Simulation summary

HSE06 predicts that Ba4SbAsH2 (space group Imma) has a ρ of 5.110 g/cm3, an average nearest-neighbor distance ⟨dNN⟩ of 2.808 angstrom, a lattice parameter along the a axis of 7.154 angstrom, a length of lattice vector b of 7.167 angstrom, a unit-cell edge length c of 18.97 angstrom and an average distance from Sb to its 14 nearest neighbors of 3.726 angstrom.
GGA-PBEsol gives SnAl2Ag21 (space group Immm) a ρ of 10.08 g/cm3, an average nearest-neighbor distance ⟨dNN⟩ of 2.830 angstrom, a lattice parameter along the a axis of 5.757 angstrom, a length of lattice vector b of 8.092 angstrom, a unit-cell edge length c of 17.24 angstrom and an average distance from Al to its 12 nearest neighbors of 2.846 angstrom.
HSE06 predicts that Ti3Ni3PtBi4 (space group Cm) has a ρ of 10.14 g/cm3, an average nearest-neighbor distance ⟨dNN⟩ of 2.555 angstrom, a lattice parameter along the a axis of 8.579 angstrom, a length of lattice vector b of 8.615 angstrom, a unit-cell edge length c of 7.322 angstrom and a lattice parameter β (conventional cell) of 125.2 degrees.
r²SCAN predicts that Pd2PtNi7Co2 (space group I4mm) has a ρ of 10.96 g/cm3, an average nearest-neighbor distance ⟨dNN⟩ of 2.514 angstrom, a lattice parameter along the a axis of 3.633 angstrom, a unit-cell edge length c of 21.50 angstrom, an average distance from Pt to its 12 nearest neighbors of 2.568 angstrom and an average distance from Ni to its 12 nearest neighbors of 2.549 angstrom.
r²SCAN predicts that Ta2TiZrGe2 (space group Cmcm) has a ρ of 9.989 g/cm3, an average nearest-neighbor distance ⟨dNN⟩ of 2.722 angstrom, a lattice parameter along the a axis of 5.426 angstrom, a length of lattice vector b of 14.59 angstrom, a unit-cell edge length c of 5.428 angstrom and an average distance from Ti to its 5 nearest neighbors of 2.754 angstrom.
r²SCAN gives Ba2Mn2As2N (space group C2/m) a ρ of 6.268 g/cm3, an average nearest-neighbor distance ⟨dNN⟩ of 2.261 angstrom and a mean nearest-neighbor distance dNN(Mn) of 1.762 angstrom.
r²SCAN gives Ti8In2N4SeS (space group Imm2) a ρ of 5.977 g/cm3, an average nearest-neighbor distance ⟨dNN⟩ of 2.265 angstrom, a lattice parameter along the a axis of 3.159 angstrom, a length of lattice vector b of 25.05 angstrom, a unit-cell edge length c of 5.475 angstrom and an average distance from S to its 6 nearest neighbors of 2.521 angstrom.
HSE06 predicts that ScRb3F6 (space group Fm-3m) has a ρ of 3.401 g/cm3, an average nearest-neighbor distance ⟨dNN⟩ of 2.337 angstrom, a lattice parameter along the a axis of 9.326 angstrom and an average distance from Rb to its 6 nearest neighbors of 3.091 angstrom.